Q: What does DFT-r2SCAN give for cubic Sc6Al2O (Fm-3m) (remark: without LO-TO splitting)?
A: The highest optical phonon frequency at Γ is 436 cm^-1.

Task: estimate the PET-OMat-S+D3(BJ) (machine-learned potential) result for triclinic C17H10FN3O2 (P-1) (under 4.5 GPa pressure) (remark: without LO-TO splitting).
Answer: highest optical phonon frequency at Γ 3267 cm^-1

Q: What does DFT-PBEsol give for NpSbSe (P4/nmm) (remark: without LO-TO splitting)?
A: The highest optical phonon frequency at Γ is 173 cm^-1.

Q: What does SevenNet-0 (machine-learned potential) give for AsInPbCl6 (P312) (remark: without LO-TO splitting)?
A: The highest optical phonon frequency at Γ is 230 cm^-1.

Task: estimate the DFT-r2SCAN result for TaFeAs (P-62m) (remark: doubtful: it relaxed to a cell whose proportions differ from the given one's by over 8%; without LO-TO splitting).
Answer: highest optical phonon frequency at Γ 293 cm^-1

Task: estimate the SevenNet-l3i5 (machine-learned potential) result for orthorhombic SnGaBr5 (Immm) (remark: without LO-TO splitting).
Answer: highest optical phonon frequency at Γ 163 cm^-1

Task: estimate the GFN1-xTB (tight binding) result for trigonal In2PAs (P3m1) (remark: without LO-TO splitting).
Answer: highest optical phonon frequency at Γ 342 cm^-1

Q: What does PET-MAD-S 1.6 (machine-learned potential) give for tetragonal MgCdHg2S4 (P4mm) (remark: without LO-TO splitting)?
A: The highest optical phonon frequency at Γ is 256 cm^-1.